{"formula": "a-In–Ga–Zn–O with cation ratio In:Ga:Zn = 10:1:1", "case": "In atom (bonded to 5 O; 3.27 Å from the defect) at interstitial H (charge -1; as H on metal; nearest metals In at 2.0 Å, In at 2.0 Å, In at 2.5 Å, In at 3.0 Å and Zn at 3.1 Å)", "xc": "r²SCAN", "remark": "not checked against measurements; a learned potential made the glass; usually not the lowest form at this charge; without the cell's charged background, about 0.2 eV higher per unit of positive charge; with the core hole its sign may differ", "ΔE_B(In 1s, initial state) with respect to the pristine-film In average [eV]": 0.29, "initial-state contribution to the In 1s binding energy shift, referenced to the same atom with no defect present [eV]": -0.06}
{"formula": "clean TiN(100)", "case": "tricarbonyl(2,3-dimethylbutadiene)ruthenium adsorbed on a full inhibitor layer of acetylacetone (enol) (bound by Hacac → C5H7O2* + ½ H2; 3.4 per nm²), less one molecule per cell,, 1.78 nm² cell", "xc": "rev-vdW-DF2//r2SCAN+rVV10", "remark": "not checked against measurements; its electronic state is in doubt", "molecular ΔE_ads (negative for binding) [eV]": -0.39}